[LAK on r²SCAN geometries] amorphous mixed oxide of indium, gallium and zinc in the atomic proportions 1:3:6, Zn atom (bonded to 5 O at 1.97 to 2.47 Å), defect-free, quenched sample 1 (remark: such values missed their lab check; a learned potential made the glass): ⁶⁷Zn quadrupole coupling C_Q (eQV_zz/h) = -21.5 MHz